Calculated properties

When PbBaOI₂ [C2/m, #12] is calculated with r²SCAN+rVV10, the crystal density is 6.07 g/cm3, the energy relative to competing phases is 18 meV/atom and the cohesion energy is 3.98 eV/atom.